First-principles data

Formula	Symmetry	Case	Method	Remark	Result
isolated slab with 8 metal-atom layers built from bulk P42/nmc ZrO2 in the (100) orientation	-	indexing cell: 3.6 × 3.6 × 5.2 Å, adsorbate: O (as peroxide), coverage per face: 3 O per 37 Å² cell	r2SCAN+rVV10	not checked against measurements; it may have no barrier to the lower form; only metastable	separation of cation layers 1 and 2 (layer 1 at the face with the higher vacuum level) 1.681 angstrom; separation of cation layers 2 and 3 (layer 1 at the face with the higher vacuum level) 1.862 angstrom; separation of cation layers 3 and 4 (layer 1 at the face with the higher vacuum level) 1.791 angstrom; separation of cation layers 4 and 5 (layer 1 at the face with the higher vacuum level) 1.786 angstrom; separation of cation layers 5 and 6 (layer 1 at the face with the higher vacuum level) 1.818 angstrom; separation of cation layers 6 and 7 (layer 1 at the face with the higher vacuum level) 1.832 angstrom
the reaction AlH(CH3)2* → AlH(CH3)* + CH3* on Al-terminated θ-CuAl2(001) precovered with 6.8 I per nm²	-	1.46 nm² cell	r2SCAN+rVV10//rev-vdW-DF2	the same calculation in rev-vdW-DF2 missed its lab check on clean surfaces' barriers; the surface itself rearranges	reverse Ea relative to isolated adsorbed products 1.13 eV; TS energy vs. gas-phase reactant -0.19 eV
S-exchanged, initially bare MgO(100) (5.7 O nm⁻² replaced)	-	reaction O(surface) + 1/2 S2(g) → S(surface) + 1/2 O2(g), A = 1.41 nm² per surface cell	HSE06//r2SCAN+rVV10	not checked against measurements; a rebuilt layer, which a real surface needn't reach	coverage-averaged reaction energy, 0 → this coverage 2.26 eV
θ-Al2O3	-	vacancy–nitrogen complex (V_Al–N_O), charge -3, spin 1/2, on the Al site with 4 O at a mean 1.77 Å and the O site with 3 Al at a mean 1.83 Å, about Cs symmetry, nucleus: Al with 4 O at 1.76 to 1.83 Å, 2.47 Å from the atom with the most spin, mean of 2 alike	HSE	the isotropic part lacks core polarization	a_iso(²⁷Al) -5.35 MHz; b(²⁷Al) = (A∥ − A_iso)/2 0.66 MHz
a shorted capacitor of wurtzite Al0.67Sc0.33N (0001) between Pt(111) electrodes	-	8 cation planes thick, ordered alloy with zigzag chains of the rarer cation, fcc Pt strained to fit the film, abrupt single-domain model, with Ta in place of the metal of the electrode's first plane at its top interface, polarized toward the top interface, at the interface that the polarization points away from	r2SCAN+rVV10	not checked against measurements; an electrode reconstructed	density of atomic contacts across the interface between film-side N and electrode-side Pt 10.9 per nm²; minimum d(N–Pt) across the interface (film N, electrode Pt) 2.09 angstrom; average N–Pt contact length (N in the film, Pt in the electrode) 2.12 angstrom; density of atomic contacts across the interface between film-side Sc and electrode-side Pt 14.5 per nm²; minimum d(Sc–Pt) across the interface (film Sc, electrode Pt) 2.67 angstrom; average Sc–Pt contact length (Sc in the film, Pt in the electrode) 3.31 angstrom
bare cubic zinc-blende ZnS(110)	-	etch step *Zn + *SH + HCl(g) → *Zn-Cl + H2S(g) (HCl turning SH into H2S; once the site has reacted with 1 HCl), A = 1.22 nm² per surface cell	ωB97M-V//r2SCAN+rVV10	not checked against measurements; a barrierless path may exist	forward activation barrier starting from the adsorbed reactant 0.87 eV; TS energy relative to separated reactants 0.32 eV
gaseous WF2	-	name: tungsten difluoride	binary-encounter-Bethe (BEB) theory on G0W0 levels//ωB97X-D3(BJ)	not checked against measurements; a ground state's spin is unsure	total cross section for ionization by electron impact at 8 eV 0.00628 Å²; total cross section for ionization by electron impact at 10 eV 0.358 Å²; total cross section for ionization by electron impact at 12 eV 1.02 Å²; total cross section for ionization by electron impact at 15 eV 1.88 Å²; total cross section for ionization by electron impact at 20 eV 3.34 Å²; total cross section for ionization by electron impact at 30 eV 5.47 Å²
GaAs	-	zinc–gallium complex (Zn_Ga–Ga_As), energetically preferred configuration in each charge state	HSE	the spin is unsure; a charge isn't stable at this strain	change in defect formation energy at -2% biaxial strain in the (001) plane, most favorable orientation, charge state +1, Fermi level at the VBM 142 meV; change in defect formation energy at +2% biaxial strain in the (001) plane, most favorable orientation, charge state +1, Fermi level at the VBM -10 meV
CuCl2 bulk	C2/m	etch reaction CuCl2(s) + dmpe(g) → CuCl2(dmpe)(g) (dmpe = 1,2-bis(dimethylphosphino)ethane)	HSE06-D3(BJ)//r2SCAN+rVV10	only r2SCAN+rVV10 has a lab check's verdict	net reaction energy per atom removed -0.17 eV
adsorbate-free Cu (111) facet	-	Si atom (bonded to 2 O and 2 C) of intact adsorbed SiMe2(OMe)2, adsorbed at a surface density of 1.14 × 10¹⁴ per cm²	r2SCAN ΔSCF on r2SCAN+rVV10 geometries	its lab check passed, but had no case like this; the hole is probably overscreened in this small cell	Si 2p3/2 binding energy (referenced to the Fermi level, calibrated to one measured line) 102.31 eV
amorphous indium gallium zinc oxide with an atomic ratio of In:Ga:Zn = 1:4:1	-	Ga atom (bonded to 5 O at 1.84 to 2.12 Å), quenched structure 6, no defects	r²SCAN	such values missed their lab check; a learned potential made the glass; the sign means little, as η is near 1	C_Q(⁷¹Ga) 16.0 MHz; asymmetry parameter η of the electric field gradient tensor 0.96
amorphous InZnO_x (In/Zn = 1/1)	-	O atom (bonded to 2 In and 2 Zn; 3.63 Å from the defect) at an O vacancy (charge 0; the missing O was bonded to 3 In and 1 Zn; nearest metals Zn at 1.6 Å, In at 2.0 Å, In at 2.0 Å, In at 2.9 Å and In at 3.1 Å)	r²SCAN	such values missed their lab check; a learned potential made the glass	¹⁷O C_Q 1.96 MHz; asymmetry parameter η of the electric field gradient tensor 0.77
amorphous InZnO_x (In/Zn = 1/2)	-	O atom (bonded to 4 Zn; to 1 In and 4 Zn without the defect; 3.77 Å from the defect) at an O vacancy holding two H (charge 0; as two H on metals; the missing O was bonded to 1 In and 3 Zn; nearest metals Zn at 1.9 Å, Zn at 2.0 Å, In at 2.1 Å, Zn at 2.7 Å and Zn at 2.9 Å)	HSE06 on r2SCAN geometries	such values missed their lab check; a learned potential made the glass	¹⁷O C_Q 2.97 MHz
one Cl atom replacing one O atom in a-In2O3	-	site average	DD-PBE0 + transition-state theory with r2SCAN prefactors	a learned potential made the glass; not checked against measurements; a lower hop is often missed; one hop doesn't show how mobile it is	log10 of the lowest-barrier hop rate per second, charge +1, Cl moving to another site, at 100 °C -1.3; log10 of the lowest-barrier hop rate per second, charge +1, Cl moving to another site, at 250 °C 2.9; log10 of the lowest-barrier hop rate per second, charge +1, Cl moving to another site, at 400 °C 5.2
gaseous TiCl4(NMe3)	-	name: tetrachloro(trimethylamine)titanium	binary-encounter-Bethe (BEB) theory on G0W0 levels//ωB97X-D3(BJ)	not checked against measurements	ionization rate constant Kiz for Maxwellian electrons at Te = 2 eV 5.3e-16 m³/s; ionization rate constant Kiz for Maxwellian electrons at Te = 3 eV 5.1e-15 m³/s; ionization rate constant Kiz for Maxwellian electrons at Te = 5 eV 3.7e-14 m³/s; ionization rate constant Kiz for Maxwellian electrons at Te = 10 eV 2e-13 m³/s
carbon-doped c-BN (F-43m) (C on 3.12% of N sites, 2.7×10²¹ C atoms per cm³)	-	without spin-orbit coupling, r2SCAN cell size and shape kept as before doping, periodically spaced neutral dopants, local point group -43m	r²SCAN	not checked against measurements; another form is close in energy, and other methods may prefer it	hole Fermi energy (Ev − EF) with the acceptors replaced by host atoms and their holes compensated by jellium 0.319 eV